r2SCAN gives MgRu2Sn (P4/mmm) a Ru-4d N(E_F) per eV per Ru atom of 1.59, a Sn-5s N(E_F) per eV per Sn atom of 0.018 and a Sn-5p N(E_F) per eV per Sn atom of 0.17.
r²SCAN+rVV10 predicts that In3Se2S2 (C2/m, No. 12) has an In-5s N(E_F) per eV per In atom of 0.18, an In-5p N(E_F) per eV per In atom of 0.051, a Se-4p N(E_F) per eV per Se atom of 0.099 and a S-3p N(E_F) per eV per S atom of 0.098.
r2SCAN gives SnAu4La2Ge3 (P-4m2, No. 115) a La-5d N(E_F) per eV per La atom of 0.54, a La-4f N(E_F) per eV per La atom of 0.11, an Au-5d N(E_F) per eV per Au atom of 0.11, a Sn-5s N(E_F) per eV per Sn atom of 0.059, a Sn-5p N(E_F) per eV per Sn atom of 0.36 and a Ge-4s N(E_F) per eV per Ge atom of 0.049.
r2SCAN predicts that La5Rh2In2 (Cmce) has a La-5d N(E_F) per eV per La atom of 0.71, a La-4f N(E_F) per eV per La atom of 0.087, a Rh-4d N(E_F) per eV per Rh atom of 0.22, an In-5s N(E_F) per eV per In atom of 0.046 and an In-5p N(E_F) per eV per In atom of 0.60.
r2SCAN gives ScY2Ge2 (Immm, No. 71) an Y-4d N(E_F) per eV per Y atom of 0.57, a Sc-3d N(E_F) per eV per Sc atom of 0.63, a Ge-4s N(E_F) per eV per Ge atom of 0.008 and a Ge-4p N(E_F) per eV per Ge atom of 0.089.
r2SCAN predicts that PtCdSbO6 (P-31c, No. 163) has a Cd-4d N(E_F) per eV per Cd atom of 0.037, a Pt-5d N(E_F) per eV per Pt atom of 1.16, a Sb-5s N(E_F) per eV per Sb atom of 0.010, a Sb-5p N(E_F) per eV per Sb atom of 0.036 and an O-2p N(E_F) per eV per O atom of 0.40.
r2SCAN gives Fe2Y6Sb (Immm, No. 71) an Y-4d N(E_F) per eV per Y atom of 0.61, a Fe-3d N(E_F) per eV per Fe atom of 0.50, a Sb-5s N(E_F) per eV per Sb atom of 0.019 and a Sb-5p N(E_F) per eV per Sb atom of 0.10.
r2SCAN predicts that Fe2ZrSi2 (I4/mmm, No. 139) has a Zr-4d N(E_F) per eV per Zr atom of 0.31, a Fe-3d N(E_F) per eV per Fe atom of 0.36 and a Si-3p N(E_F) per eV per Si atom of 0.086.